Computed values

Ni₂PtMn [Pmm2, orthorhombic]
functional: PBEsol
cell length a: 2.699 Å
b-axis lattice constant: 4.170 Å
lattice parameter c: 4.369 Å
crystallographic density Dx: 12.40 g/cm³
nearest-neighbor distance averaged over all atoms: 2.525 Å
shortest Mn–X distance (X in the first shell): 2.513 Å

CsS₂O₆ [R-3m, rhombohedral]
functional: r2SCAN+D4
ΔHf: -0.76 eV/atom